First-principles data

formula & symmetry & method & number of electrons in occupied 5d states per La atom & band center ε_5d − E$_{F}$ of occupied La states [eV] & number of electrons in occupied 4f states per La atom & band center ε_4f − E$_{F}$ of occupied La states [eV] & number of electrons in occupied 3d states per Co atom & band center ε_3d − E$_{F}$ of occupied Co states [eV] \\
\hline
La$_{3}$CoAg$_{2}$ & Cmmm & r²SCAN & 2.3 & -1.60 & 0.2 & -1.26 & 8.0 & -1.62 \\